Calculated properties

1. InGa3Sb4 in Pm, neutral Sb vacancy (site 1 of 4), 32-atom cell: HSE06 (remark: doubtful: the moment doesn't fit the electron count, so bands are partly filled on this k-mesh) theoretical largest energy gap near the Fermi level 0.446 eV, theoretical HOMO-LUMO gap 0.000 eV, total spin magnetic moment of the cell 0.750 μB, max. atomic spin moment ms 0.153 μB; vs experimental value: undoped Ga0.75In0.25Sb (alloy, F-43m): band gap 0.5 eV (polycrystal, 300 K, electrical and optical)
2. ZnRu5Nb4 in No. 123: PBEsol atomic volume 15.0 Å^3/atom